Calculated properties

| compound | symmetry | theory | real relative permittivity (n² − k²) at 633 nm | imaginary part of the dielectric constant at a wavelength of 633 nm |
|---|---|---|---|---|
| Rb2RhBr2Cl4 | I4/mmm, No. 139 | r2SCAN+rVV10 | 4.5 | 0.17 |
| Sc3Pd4Al4 intermetallic | Immm, No. 71 | r²SCAN | -8.3 | 21 |
| LaNi4B (lanthanum nickel boride) | P6/mmm, No. 191 | r²SCAN | -1.8 | 28 |
| La2Pd4AgSb3 (lanthanum palladium silver antimonide) | P-4m2, No. 115 | r²SCAN | 4.2 | 12 |
| SrRh6SiBi3 | P-6m2, No. 187 | r²SCAN | 2.4 | 23 |
| tin antimonide | I4mm, No. 107 | r2SCAN+rVV10 | -10 | 27 |
| BaCu5Si2 (barium copper silicide) | Immm, No. 71 | r²SCAN | 3.3 | 10 |
| Hf3Cu2Zn3 intermetallic | P-62m, No. 189 | r²SCAN | -6.4 | 25 |
| BaZnGa intermetallic | Imm2, No. 44 | r²SCAN | 2.1 | 22 |
| Zr8C3ON4 | R-3m, No. 166 | r²SCAN | -8.3 | 5.0 |
| Ti3GaC (titanium gallium carbide) | Pmmm, No. 47 | r²SCAN | 5.3 | 22 |
| PdPt3B2 | Pm | r²SCAN | 6.7 | 18 |
| BaSc2Sb2O | P4/mmm, No. 123 | r2SCAN+rVV10 | 9.5 | 6.9 |
| Ca6AuSb2 (calcium gold antimonide) | P-62m, No. 189 | r2SCAN+rVV10 | -0.73 | 9.5 |
| CaRh6P4 | P-6m2 | r²SCAN | 8.0 | 21 |
| Li4AgCu3F12 (lithium silver copper fluoride) | Im-3, No. 204 | r2SCAN+U | 2.1 | 0.37 |
| ScRu4Sn6 intermetallic | I-42m, No. 121 | r²SCAN | 12 | 15 |
| Nb12Pt3In intermetallic | Pmmm, No. 47 | r²SCAN | -6.6 | 33 |
| Nb5W4Mo | P4/mmm | r²SCAN | -4.4 | 19 |
| Rh2CuZn8 | Immm | r²SCAN | -9.7 | 15 |
| ordered Hf0.5Zr1.5Ge | Fmm2, No. 42 | r²SCAN | 4.7 | 17 |
| Pa2NiC2 (protactinium nickel carbide) | I4/mmm, No. 139 | r²SCAN | 16 | 17 |
| PaCoAu intermetallic | Cmcm, No. 63 | r²SCAN | 7.5 | 23 |
| Pd2Zn13 intermetallic | C2/m, No. 12 | r²SCAN | -15 | 25 |
| Ba2NiAs2 (barium nickel arsenide) | C2/m, No. 12 | r2SCAN+rVV10 | 3.0 | 12 |
| Sc4Ru3Al intermetallic | P4/mmm, No. 123 | r²SCAN | 2.3 | 18 |
| Zr3Co2RuGa3 intermetallic | P-62m, No. 189 | r²SCAN | 13 | 25 |
| MgZn2-type KNa2 | - | r²SCAN | -6.3 | 0.82 |
| SrZn2Ge2 (strontium zinc germanide) | I4/mmm, No. 139 | r²SCAN | -6.1 | 8.5 |
| Sc2Zn2Al intermetallic | P4/mbm, No. 127 | r²SCAN | -4.8 | 18 |
| Mg2Pd6BAs | P-1, No. 2 | r²SCAN | -2.8 | 19 |
| Mn2ZnGe (manganese zinc germanide) | P4/mmm, No. 123 | r²SCAN | 4.7 | 19 |